Simulation summary

With GGA-PBEsol, we obtain for In<sub>4</sub>AlN<sub>5</sub> (Imm2) (uniaxial strain ∥ [010]: -1.2%) (remark: without LO-TO splitting) a highest zone-center phonon frequency of 671 cm-1.
With r2SCAN+D3(BJ), we obtain for LaOH (R-3m) (in the AcOH lattice) a computed smallest direct gap of 3.815 eV.